Simulation summary

Within r²SCAN+rVV10, monoclinic N2TeSe2 (space group C2/m) is found to have a band gap pressure coefficient of 55.1 meV/GPa, a computed volume deformation potential of the band gap aV of -0.50 eV, a computed volume deformation potential of the minimum direct band gap of 0.22 eV and a B of 9.0 GPa.
Within r²SCAN+rVV10, monoclinic MnAs2Te4 (space group C2/m) is found to have a band gap pressure coefficient of -28.3 meV/GPa, a computed volume deformation potential of the band gap aV of 0.77 eV, a computed volume deformation potential of the minimum direct band gap of -1.29 eV, a volume dependence of the magnetic moment, ∂ln m/∂ln V of 0.03 and a B of 27.2 GPa.
monoclinic Cu2SnS2 (space group Pm) was studied in DFT-r2SCAN, where its band gap pressure coefficient equals -1.3 meV/GPa, its computed volume deformation potential of the band gap aV equals 0.05 eV and its B equals 35.7 GPa.
Within DFT-r2SCAN, tetragonal BeZnGe2As4 (space group I-42m) is found to have a band gap pressure coefficient of 33.5 meV/GPa, a computed volume deformation potential of the band gap aV of -2.47 eV, a computed volume deformation potential of the minimum direct band gap of -3.50 eV and a B of 73.7 GPa.
C18H20O8P2Pb (space group C2) was studied in r²SCAN+rVV10, where its band gap pressure coefficient equals -105 meV/GPa, its computed volume deformation potential of the band gap aV equals 2.02 eV, its computed volume deformation potential of the minimum direct band gap equals 1.59 eV and its B equals 19.2 GPa.
Within r²SCAN+U+rVV10, monoclinic VO(OH)2 (space group C2/c) is found to have a band gap pressure coefficient of -34.9 meV/GPa, a computed volume deformation potential of the band gap aV of 2.69 eV, a computed volume deformation potential of the minimum direct band gap of 2.62 eV, a volume dependence of the magnetic moment, ∂ln m/∂ln V of 0.22 and a B of 77.1 GPa.
Within r²SCAN+rVV10, orthorhombic C4H6AgN3O5 (space group Pnma) is found to have a band gap pressure coefficient of -137 meV/GPa, a computed volume deformation potential of the band gap aV of 3.54 eV, a computed volume deformation potential of the minimum direct band gap of 3.88 eV and a B of 25.8 GPa.
Within r²SCAN+U, A-site-ordered perovskite PrCu3Fe4O12 (remark: 4f levels left out; 4f moments left out) is found to have a band gap pressure coefficient of -3.9 meV/GPa, a computed volume deformation potential of the band gap aV of 0.82 eV, a computed volume deformation potential of the minimum direct band gap of 1.05 eV, a volume dependence of the magnetic moment, ∂ln m/∂ln V of 0.13 and a B of 208 GPa.
Within DFT-r2SCAN, Pb5ZrTi4O15 (space group Cmm2) is found to have a band gap pressure coefficient of -25.5 meV/GPa, a computed volume deformation potential of the band gap aV of 1.46 eV and a B of 57.2 GPa.
monoclinic NaGdCoWO6 (space group P21) was studied in r²SCAN+U, where its band gap pressure coefficient equals -20.1 meV/GPa, its computed volume deformation potential of the band gap aV equals 2.88 eV, its computed volume deformation potential of the minimum direct band gap equals 2.57 eV, its volume dependence of the magnetic moment, ∂ln m/∂ln V equals 0.02 and its B equals 143 GPa.
montroydite (HgO) (space group Pnma) was studied in r²SCAN+rVV10, where its band gap pressure coefficient equals -46.8 meV/GPa, its computed volume deformation potential of the band gap aV equals 2.23 eV, its computed volume deformation potential of the minimum direct band gap equals 1.46 eV and its B equals 47.5 GPa. In the lab, HgO (Pnma) shows a bulk modulus of 44 GPa.
monoclinic Y4Al2O9 (space group P21/c) was studied in DFT-r2SCAN, where its band gap pressure coefficient equals 33.5 meV/GPa, its computed volume deformation potential of the band gap aV equals -4.79 eV, its computed volume deformation potential of the minimum direct band gap equals -5.06 eV and its B equals 143 GPa.
hexagonal Sr3AlN3 (space group P63/m) was studied in DFT-r2SCAN, where its band gap pressure coefficient equals 18.7 meV/GPa, its computed volume deformation potential of the band gap aV equals -1.16 eV, its computed volume deformation potential of the minimum direct band gap equals -1.16 eV and its B equals 61.8 GPa.
Within DFT-r2SCAN, trigonal Rb2PtF6 (space group P-3m1) is found to have a band gap pressure coefficient of 3.0 meV/GPa, a computed volume deformation potential of the band gap aV of -0.09 eV, a computed volume deformation potential of the minimum direct band gap of -0.10 eV and a B of 29.1 GPa.
Within r²SCAN+rVV10, trigonal Ba3P2S8 (space group P-3m1) is found to have a band gap pressure coefficient of -43.7 meV/GPa, a computed volume deformation potential of the band gap aV of 1.73 eV, a computed volume deformation potential of the minimum direct band gap of 1.71 eV and a B of 39.5 GPa.
Within r²SCAN+U, monoclinic Ca2CrRuO6 (space group P21/c) is found to have a band gap pressure coefficient of -7.6 meV/GPa, a computed volume deformation potential of the band gap aV of 1.41 eV, a computed volume deformation potential of the minimum direct band gap of 1.40 eV, a volume dependence of the magnetic moment, ∂ln m/∂ln V of 0.47 and a B of 185 GPa.